- amorphous phase of InGaZnO4 (270 K/ps quench), O atom (bonded to 2 In, 1 Ga and 1 Zn at 1.94 to 2.19 Å), undefected host, quenched structure no. 5: HSE06 on r2SCAN geometries (remark: such values missed their lab check; a learned potential made the glass) quadrupole coupling C_Q of ¹⁷O 0.94 MHz
- gas-phase dissociative electron attachment e⁻ + Ni(MeCp)F → NiF⁻ + MeCp: r2SCAN-D4//ωB97X-D3(BJ) (remark: not checked against measurements; a ground state's spin is unsure) thermochemical threshold energy at 0 K 2.20 eV
- wurtzite AlN with Ca on 6.25% of the cation sites and compensating vacancies on 2.08% of the N sites, σ = 0, single SQS configuration, Al45Ca3N47: r2SCAN meta-GGA longitudinal sound speed along c at open circuit 10.25 km/s
- gas-phase dissociative electron attachment e⁻ + SeCl(NHMe) → SeCl⁻ + NHMe: CCSD(T)//ωB97X-D3(BJ) (remark: not checked against measurements) thermochemical threshold energy at 0 K 0.08 eV
- isolated neutral Cu–Sr diatomic system, lowest-lying state found, measured from the free-atom dissociation limit: scalar-relativistic PBE0 (remark: not checked against measurements) interaction energy (0.6 Å apart) 993.8 eV, interaction energy (0.7 Å apart) 550.8 eV, interaction energy (0.8 Å apart) 311.2 eV, interaction energy (0.9 Å apart) 184.6 eV, interaction energy (1 Å apart) 114.1 eV, interaction energy (1.1 Å apart) 72.27 eV
- sinoite (Si2N2O), V_O–V_O pair, charge +1, spin 1/2, about Cs symmetry, nucleus: Si with 3 N at 1.69 to 1.70 Å, with the most spin, mean of 2 alike: HSE06 hybrid DFT (remark: this charge is never the stable one) net spin on the atom (in its Voronoi cell) 0.300 electrons, net s spin on the atom (in its PAW sphere) 0.018 electrons, net p spin on the atom (in its PAW sphere) 0.056 electrons, net d spin on the atom (in its PAW sphere) 0.018 electrons
- the gas-phase dissociative ionization e⁻ + CF2=CH → CF2⁺ + CH + 2 e⁻, parent molecule: 2,2-difluorovinyl radical: r2SCAN-D4//ωB97X-D3(BJ) (remark: not checked against measurements) thermochemical threshold energy at 0 K 16.40 eV
- amorphous C96H54 (a-C:H, [H] = 36 at.%), reaction C=C + H2O → C(OH)-CH of one molecule with one C=C bond, at one 1.35 Å bond picked for a low transition state, with the attacked C bonded to 3 C, and the double bond's other C to 3 C at angles of 109° and 115° to the bond: r2SCAN+rVV10 (remark: this method missed its lab check on reaction energies; the glass is a bond-switching model) reaction energy (from the free gas and the empty glass, negative if favourable) 0.11 eV
- gaseous InMe3(py), name: trimethyl(pyridine)indium: B2GP-PLYP-D3(BJ)//ωB97X-D3(BJ) (remark: not checked against measurements) vertical ionization energy 8.07 eV, adiabatic ionization energy 7.05 eV, vertical electron affinity -0.02 eV, adiabatic electron affinity 0.45 eV, anion vertical detachment energy 0.68 eV
- Cu [Fm-3m, no. 225], Cl bound to a monovacancy, vacancies in thermal equilibrium, HCl and H2 partial pressures of 1 bar each, neglecting compound formation: r2SCAN meta-GGA (remark: not checked against measurements) log10 of the solubility in Cl atoms per host atom (100 °C) -39.3, log10 of the solubility in Cl atoms per host atom (400 °C) -23.5, log10 of the solubility in Cl atoms per host atom (800 °C) -16.0
- cyclo[C(CH2CH3)(SiH2)CHCHCHCH](ad) → C2H5C5H4(ad) + SiH2(ad) on NiSi(111) (Ni/Si termination): optB88-vdW//rev-vdW-DF2 (remark: the same calculation in rev-vdW-DF2 missed its lab check; a lower path, on which other bonds change too, may exist) activation barrier from the adsorbed reactant 0.85 eV
- splitting of SiH2SiH2* into 2 SiH2* on the IrSi(011) slab terminated by Si atoms (axes ordered b < a < c): r2SCAN+rVV10//rev-vdW-DF2 (remark: the same calculation in rev-vdW-DF2 missed its lab check; an adsorbate has partly split; a pose with a barely broken bond is lower) activation barrier from the adsorbed reactant 0.47 eV
- ionizing collision of an electron with a free WCl3Br molecule producing WCl3 + Br⁺ + 2e: ωB97M-V//ωB97X-D3(BJ) (remark: not checked against measurements) thermochemical threshold energy at 0 K 14.81 eV
- phenol adsorbed on Ir(111), with a quarter layer of O in fcc hollows (2×2), molecularly adsorbed at 0.98 per nm²: rev-vdW-DF2 (remark: not checked against measurements; a bond of the surface opens) adsorption energy (negative if bound) -1.71 eV
- bare (111)-oriented silver surface, ordered monolayer of the thiol C6H6S (R-SH → RS* + ½ H2, R = phenyl), 2-molecule cell, 3.97 molecules/nm²: rev-vdW-DF2 (remark: not checked against measurements; without the metal adatoms that real thiolates bind) reaction energy per molecule (from the uncoated surface and the gas, negative if favourable) -0.98 eV, reaction energy per area (from the uncoated surface and the gas, negative if favourable) -3.9 eV/nm²
- the gas-phase dissociative ionization e⁻ + Ni(C2Me2)(CO)3 → Ni(CO)3 + MeC≡CMe⁺ + 2 e⁻, C2Me2: 2-butyne: r2SCAN-D4//ωB97X-D3(BJ) (remark: not checked against measurements; the double hybrid and the other functionals disagree) thermochemical threshold energy at 0 K 9.77 eV
- ordered GeSe0.75S0.25 [P-1, no. 2], C_S center, alloy with ordered site occupancies: HSE06 hybrid DFT distance from the C atom to its nearest neighbour, Ge (charge 0) 1.81 Å, displacement of the C atom from the lattice site (charge 0) 0.43 Å, distance from the C atom to its nearest neighbour, Ge (charge -1) 2.03 Å, displacement of the C atom from the lattice site (charge -1) 0.31 Å, distance from the C atom to its nearest neighbour, Ge (charge -2) 2.02 Å, displacement of the C atom from the lattice site (charge -2) 0.31 Å
- gas-phase dissociative electron attachment e⁻ + GeMe2(tBu) → GeMe(tBu)⁻ + CH3: PBE0-D3(BJ)//ωB97X-D3(BJ) (remark: not checked against measurements) thermochemical threshold energy at 0 K 1.42 eV
- gas-phase dissociative electron attachment e⁻ + InMe3(CO) → InMe2(CO) + CH3⁻: ωB97M-V//ωB97X-D3(BJ) (remark: not checked against measurements) thermochemical threshold energy at 0 K 2.73 eV
- hydroxylated α-Al2O3(0001) with 15.3 bridging OH/nm², reaction O-H* + O-SiH3* → (O)2SiH2* + H2 (later ligand exchange; following O-H* + SiH3(NiPr2) → O-SiH3* + HNiPr2; the grafted Si is bonded to one O of the surface), 1.37 nm² surface cell: transition-state theory on r2SCAN+rVV10 (remark: this method missed its lab check on barriers) log10 of the rate constant of crossing the barrier in s⁻¹ (100 °C) -4.7, log10 of the rate constant of crossing the barrier in s⁻¹ (200 °C) -1.1, log10 of the rate constant of crossing the barrier in s⁻¹ (300 °C) 1.2, log10 of the rate constant of crossing the barrier in s⁻¹ (400 °C) 2.8
- monoclinic (P21/c) HfO2 with La on 3.12% of the cation sites, Al on 3.12% of the cation sites and compensating vacancies on 1.56% of the O sites, stress-free, one quasi-random Hf30LaAlO63 cell: r2SCAN meta-GGA (remark: not checked against measurements) energy relative to the polar Pca21 phase -43.3 meV per formula unit
- adsorbed CH3N(CH3)CH2CN(CH2)CH3 on Al/Co-terminated CoAl(110): rev-vdW-DF2 net Bader charge on the adsorbate -0.40 e, work function change on adsorption (one adsorbate per 0.91 nm²) -1.85 eV, highest harmonic wavenumber of the adsorbate 3052 cm-1
- reaction Cu(dmap)* → Cu(CH3N(CH3)CH2C(CH3)O)* + H* on Al-terminated θ-CuAl2(001), dmap: 1-dimethylamino-2-propoxide: optB88-vdW//rev-vdW-DF2 (remark: this method puts whole depositions too far uphill) reaction energy (each species adsorbed separately) 0.44 eV
- aqueous cleavage of the Si-O bond of Si(OH)2-O in the ring Si(OH)2O(Si(OH)2O) (a cluster model of strained SiO2) by acid hydrolysis with H3O⁺, 3 added explicit waters, c(etchant) = 1 mol/L, along the associative path: ωB97M-V/C-PCM//B3LYP-D4 (remark: this method missed its lab check; the vibrations don't confirm a saddle; probably too high, as the hydronium must stay beside the bond) Gibbs energy barrier at 25 °C (largest rise from the reactants or any minimum reached first) 54.0 kJ/mol, log10 of the Eyring rate per bond in s⁻¹ (25 °C, 1 mol/L of etchant) 3.3